Computed values

## gaseous (diisopropylamino)silane (SiH3(NiPr2)), N atom (bonded to 2 C and Si), isolated molecule
r²SCAN on r²SCAN+rVV10 geometries results
initial-state Bader charge of N (no core hole): -1.56 e
Bader charge of N with the core hole (hole charge included): -1.34 e

## (101) face of alpha-cristobalite SiO2 carrying 4.9 hydroxyls per square nanometre as single silanols, N atom (in C4H15HfN2O3Si; bonded to 2 C, Si and Hf) of the adsorbed product of the step Hf-O-H* + SiH(NMe2)3 → Hf-O-SiH(NMe2)2* + HNMe2 (earlier: HfCl4 binds at O-H and loses Cl as HCl, then H2O replaces the grafted group's Cl with OH, releasing HCl (three times)), adsorbed at a surface density of 0.61 × 10¹⁴ per cm²
r²SCAN on r²SCAN+rVV10 geometries results
remark: the product may have lower forms
initial-state Bader charge of N (no core hole): -1.52 e
Bader charge of N with the core hole (hole charge included): -1.33 e
gain in QTAIM electron population of the adsorbate due to the core hole (exaggerates the charge transfer): 0.12

## wurtzite aluminium nitride, Os_{Al}, q = +1
r²SCAN results
mean QTAIM charge q(N) of 3 atoms 2.0 Å from the centre of the defect: -1.94 e
Bader effective charge of an individual N atom at a distance of 2.1 Å from the defect center: -2.01 e
Bader effective charge of an individual N atom at a distance of 2.7 Å from the defect center: -2.33 e
mean QTAIM charge q(Al) of 3 atoms 2.9 Å from the centre of the defect: 2.40 e
mean QTAIM charge q(Al) of 6 atoms 3.2 Å from the centre of the defect: 2.40 e
Bader effective charge of an individual Al atom at a distance of 3.3 Å from the defect center: 2.40 e

## (0001) surface of β-Si3N4 with NH2 and NH coverages of 6.0 and 6.0 nm⁻², surface N atom (bonded to H and Si, and to Zr of the adsorbate; donating an H bond to N; level with the adsorbate-free surface's top heavy atom) beside the adsorbed product of the step N-Zr(C5H5)(NMe2)2* + NH3 → N-Zr(C5H5)(NH2)(NMe2)* + HNMe2 (earlier: ZrCp(NMe2)3 binds at N-H and loses NMe2 as HNMe2), adsorbed at a surface density of 0.67 × 10¹⁴ per cm²
r²SCAN on r²SCAN+rVV10 geometries results
remark: the product may have lower forms
initial-state Bader charge of N (no core hole): -1.82 e
Bader charge of N with the core hole (hole charge included): -1.50 e